First-principles data

We ran MACE-MPA-0 (machine-learned potential) on R8 silicon (R-3, No. 148) (remark: doubtful: this method may have relaxed the cell to another structure than the given one) and found that its shear sound speed (polycrystalline) is 4.441 km s⁻¹ and its θD^el is 552.9 K. Measurements on Si (Fd-3m) find a transverse speed of sound of 5.35 km/s (298 K, isotropic average from elastic moduli). Measurements on Si (diamond, Fd-3m) find a Debye temperature of 658 K (below 4 K).